Simulation summary

Within r2SCAN, an O atom (neighbours Ga at 1.91 Å (which has 4 O), In at 2.05 Å (5 O), In at 2.25 Å (5 O), In at 2.65 Å (6 O)) in amorphous InGaZnO4 of low density (4.75 g/cm³) (defect-free, quenched sample 2) (remark: not checked against measurements; a learned potential made the glass) is found to have an initial-state O 1s binding-energy shift (relative to its element's mean in the defect-free film) of 0.13 eV.
Within r2SCAN, a missing Ta atom in amorphous Ta4N (site average) (remark: not checked against measurements; a learned potential made the glass; sites were chosen for an easy hop of the host's atom) is found to have a barrier for a neighbouring Ta atom to hop in of 0.78 eV.
Within r2SCAN + Boltzmann transport with a constant mean free path, CaCu4In (space group F-43m) (r2SCAN structure) (remark: not checked against measurements) is found to have a transverse orbital magnetoresistance Δρ/ρ (averaged over three axes, with field times mean free path at 100 T nm) of 1.1 %, a transverse orbital magnetoresistance Δρ/ρ (averaged over three axes, with field times mean free path at 1000 T nm) of 31 %, a longitudinal orbital magnetoresistance Δρ/ρ (averaged over three axes, with field times mean free path at 100 T nm) of 0.57 % and a longitudinal orbital magnetoresistance Δρ/ρ (averaged over three axes, with field times mean free path at 1000 T nm) of 13 %.
Within HSE06-D3(BJ)//r2SCAN+rVV10, the reaction BH3(g) → BH2* + H* (dissociative adsorption) at the two atoms of one dimer (bare Ge and bare Ge) on clean strained-Ge (001) surface (2×1, −1.5% in-plane strain) (slab model with a 2.48 nm² lateral cell) (remark: not checked against measurements) is found to have an adsorption energy before reaction (negative if bound) of -1.43 eV.
Within DD-RSH-CAM, C-site Cl in B4C (space group Cm, monoclinic) (Wyckoff 2a site, 4-fold coordinated by B, mean neighbour distance 1.56 Å) (remark: the carriers may be the host's own) is found to have a lowest stable charge of -2 e.
A Si atom (bonded to 1 H at 1.70 Å and 4 Si at 2.33 to 2.54 Å; bonded to the added H; 6.8 Å into the Si from the interface) at interstitial H (charge -1; 8.2 Å into the Si from the interface) in a stack of (110)Si/SiO2 structure was studied in HSE06 ΔSCF (remark: atoms' shifts narrowly missed their lab check; one small model of the interface; the frozen core made Si's shifts 12% too large in test molecules), where its core-level Si 2p binding-energy shift (relative to the mean line inside the Si without the defect) equals -0.46 eV.
Within LAK + Boltzmann transport with a constant relaxation time, α-CaGe2 (r2SCAN-relaxed structure) (remark: the same calculation in r2SCAN missed its lab check on Hall coefficients for a constant mean free path; the mean Hall coefficient's sign depends on the scattering that is assumed) is found to have an ordinary weak-field Hall coefficient at 295 K (negative if electron-like) (field along a) of 108 ×10⁻¹⁰ m³/C, an ordinary weak-field Hall coefficient at 295 K (negative if electron-like) (field along c) of 57.1 ×10⁻¹⁰ m³/C and an ordinary weak-field Hall coefficient at 295 K (negative if electron-like) (averaged over directions) of 91.1 ×10⁻¹⁰ m³/C.
Mg at the Σ17 (530)[001] symmetric tilt grain boundary in bcc Mo (substituting for Mo 3.0 Å from the boundary plane, one solute atom per 0.87 nm²) was studied in r2SCAN (remark: this method missed its lab check), where its segregation energy from a substitutional site in bulk Mo (negative if bound) equals -0.36 eV.